Simulation summary

We ran strained cells' stresses (r²SCAN+rVV10) on monoclinic GeSiTe3 in C2 (temperature: 600, bands: hse06, carriers: electrons, doping: 19) and found that its longitudinal modulus CL as entered in AMSET is 30 GPa. We ran strained cells' stresses (r²SCAN) on MgZn2N2 in P-3m1 and found that its longitudinal modulus CL as entered in AMSET is 232 GPa. When cubic BrMoS in F-43m (temperature: 900, bands: hse06, carriers: electrons, doping: 19) is calculated with strained cells' stresses (r²SCAN), the longitudinal modulus CL as entered in AMSET is 107 GPa. When monoclinic Ag2O3Pt in Cm (temperature: 900, bands: hse06, carriers: electrons, doping: 19) is calculated with strained cells' stresses (r²SCAN), the longitudinal modulus CL as entered in AMSET is 163 GPa. When tetragonal AlAs4AuSi2 in I-4 (temperature: 600, bands: hse06, carriers: electrons, doping: 19) is calculated with strained cells' stresses (r²SCAN), the longitudinal modulus CL as entered in AMSET is 137 GPa. We ran strained cells' stresses (r²SCAN+rVV10) on BiSbTe3 in R3m and found that its longitudinal modulus CL as entered in AMSET is 56 GPa. We ran strained cells' stresses (r²SCAN) on rhombohedral Bi6O12U in R-3 (temperature: 900, bands: hse06, carriers: electrons, doping: 19) and found that its longitudinal modulus CL as entered in AMSET is 93 GPa. We ran strained cells' stresses (r²SCAN+rVV10) on MgSnSb2 in I-42d (temperature: 600, bands: hse06, carriers: electrons, doping: 19) and found that its longitudinal modulus CL as entered in AMSET is 66 GPa. When rhombohedral Cu6HfITaTe7 in R3m (temperature: 300, bands: hse06, carriers: electrons, doping: 19) is calculated with strained cells' stresses (r²SCAN+rVV10), the longitudinal modulus CL as entered in AMSET is 64 GPa. When tetragonal Ag2BeSiTe4 in I-4 (temperature: 600, bands: hse06, carriers: electrons, doping: 19) is calculated with strained cells' stresses (r²SCAN), the longitudinal modulus CL as entered in AMSET is 77 GPa. When triclinic Mo2OsTe4 in P-1 (temperature: 600, bands: hse06, carriers: holes, doping: 19) is calculated with strained cells' stresses (r²SCAN+rVV10), the longitudinal modulus CL as entered in AMSET is 86 GPa. When orthorhombic S4Sn5Te in Cmc21 (temperature: 600, bands: hse06, carriers: holes, doping: 19) is calculated with strained cells' stresses (r²SCAN), the longitudinal modulus CL as entered in AMSET is 40 GPa.